DFT results

rev-vdW-DF2 gives CH2NCCH adsorbed on Al/Co-terminated CoAl(110) a d(C_ads–Co_surf), shortest of 1.88 Å, a d(C_ads–Al_surf), shortest of 2.17 Å, a d(N_ads–Al_surf), shortest of 2.20 Å, a maximum C-H bond length within the adsorbate of 1.11 Å, a d(C–C) in the adsorbate of 1.41 Å and a maximum C-N bond length within the adsorbate of 1.44 Å. rev-vdW-DF2 predicts that CHCHCH on Co(0001) has a d(C_ads–Co_surf), shortest of 1.93 Å, a maximum C-H bond length within the adsorbate of 1.12 Å and a d(C–C) in the adsorbate of 1.43 Å. rev-vdW-DF2 predicts that CH3N(CH2)CH2CHN(CH2)CH3 adsorbed on Co/Si-terminated CoSi(100) has a d(C_ads–Co_surf), shortest of 1.96 Å, a d(N_ads–Co_surf), shortest of 2.02 Å, a d(C_ads–Si_surf), shortest of 1.96 Å, a maximum C-N bond length within the adsorbate of 1.50 Å and a d(C–C) in the adsorbate of 1.52 Å.